Calculated properties

| formula | case | functional | remark | ΔE_ads before reaction (negative if bound) [eV] | ΔE_rxn from the separated reactants to the separated products [eV] | reaction energy to the adsorbed product state, referenced to the separated reactants, before desorption [eV] | ΔE_des of the gaseous product [eV] |
|---|---|---|---|---|---|---|---|
| Cl-terminated Si(110) | reaction GeH4(g) + Cl* → H* + GeH3Cl(g) (exchange with a surface group; the two bonds swap partners) at a surface Si atom, 1.25 nm² cell | ωB97M-V//r2SCAN+rVV10 | not checked against measurements; includes the strain of a crowded layer | -0.20 | -0.18 | -0.49 | 0.31 |